formula  symmetry  system  theory  remark  ΔEf [eV]
NbCrCo  Amm2  neutral Nb-on-Co antisite (next to 4 Co, 2 Cr and 6 Nb), 36-atom cell, from the pure elements  PET-OMat-S (machine-learned potential)  -  1.0
PdCa3Ba  Pm-3m  neutral Pd vacancy (V_Pd), vs. pure elements, 40 atoms/cell  PBEsol  -  1.3
BiAu3Sr4  I4/mmm  neutral Bi antisite on the Sr site (Bi_Sr), vs. pure elements, 32 atoms/cell  HSE06  doubtful: it includes the strain energy of another functional's geometry  1.1
MoPt2Si3  Pmc21  neutral Pt vacancy (10-fold site), 24-atom cell, from the pure elements  PET-OMAD-S (machine-learned potential)  -  2.3
BiLa4As2Se  P2/m  neutral As antisite on the Se site (As_Se), vs. pure elements, 32 atoms/cell  r2SCAN  -  1.0
Ca3Mg4  P63/m  neutral Ca interstitial, 28-atom cell, Mg-rich  r2SCAN  -  1.1
AlAuSc  P-62c  neutral Al vacancy (V_Al), vs. pure elements, 36 atoms/cell  optB88-vdW  doubtful: it includes the strain energy of another functional's geometry  2.0
Nb3TaP4  Cm  neutral Nb vacancy (V_Nb) (site 1 of 3), vs. pure elements, 24 atoms/cell  WC  doubtful: it includes the strain energy of another functional's geometry  4.8
neptunium diarsenide  P4/nmm  neutral As vacancy (V_As) (5-fold site), 24-atom host supercell, Np-rich regime  r2SCAN  -  0.4
WZr2Si2  P4/mbm  neutral Si vacancy (V_Si), vs. pure elements, 30 atoms/cell  PBEsol  -  3.7
Mg2AuAg  P4/mmm  neutral Au-on-Ag antisite, 32-atom cell, from the pure elements  PBEsol  -  -0.7
Ga6InP5As2  R3m  neutral Ga vacancy (V_Ga) (site 1 of 6), vs. pure elements, 42 atoms/cell  r2SCAN  -  4.7
TiCa2O4  Fddd  neutral Ti antisite on the Ca site (Ti_Ca), vs. pure elements, 28 atoms/cell  SCAN+rVV10  doubtful: it includes the strain energy of another functional's geometry  2.7
CoVGe  F-43m  neutral vanadium antisite on the Co site, vs. pure elements, 24 atoms/cell  r²SCAN+rVV10  -  3.6
SnTi4Te8  I-4m2  neutral Ti antisite on the Te site (Ti_Te) (3-fold site), vs. pure elements, 26 atoms/cell  PBEsol  doubtful: this method may have relaxed the cell to another structure than the given one  3.3
PdZrSi  Pnma  neutral Si antisite on the Pd site (Si_Pd), vs. pure elements, 24 atoms/cell  r2SCAN  -  1.7